| compound | case | method | remark | net Ir growth per cycle (100 °C) [atoms/nm²] | net Ir growth per cycle (200 °C) [atoms/nm²] | net Ir growth per cycle (300 °C) [atoms/nm²] | net Ir growth per cycle (400 °C) [atoms/nm²] |
|---|---|---|---|---|---|---|---|
| Ir growth on Ir(111) by thermal ALD with sequential exposures to Ir(hexafluoroacetylacetonate)(CO)2 and CH3OH | doses: 10 Pa for 2 s then 100 Pa for 10 s, with 5 s purges, hfac: hexafluoroacetylacetonate | a mean-field microkinetic model on optB88-vdW//rev-vdW-DF2 (worse than guessing on published processes) | this model missed its lab check; the model has no sink for the precursor's carbon, so any that stays limits growth; no growth of Ir, with solid C favoured; that may be false, as this functional puts deposition too far uphill | 0.00 | 0.00 | 0.00 | 0.00 |